Simulation summary

| compound | symmetry | case | method | remark | result |
|---|---|---|---|---|---|
| Ga3Y | Pm-3m | - | optB88-vdW | doubtful | mean Fermi speed 6.905 10⁵ m/s |
| Ni3Pt | Pm-3m | on the lattice of Ni3Fe | DFT-r2SCAN | doubtful | mean Fermi speed 2.851 10⁵ m/s; Hill-averaged shear modulus G_H 135.1 GPa; modulus of elasticity (Hill average) 358.9 GPa; C11 466.7 GPa; C12 288.1 GPa; C44 178.3 GPa |
| hafnium mononitride (HfN) | F-43m | - | revPBE | doubtful | mean Fermi speed 7.594 10⁵ m/s |
| MoTiN2 | P-3m1 | under biaxial strain of +1% in the (0001) plane | AM05 | - | mean Fermi speed 3.270 10⁵ m/s |